Computed values

Task: estimate the SevenNet-l3i5 (machine-learned potential) result for Al3NP2 (I-4m2).
Answer: volume 16.3 Å3/atom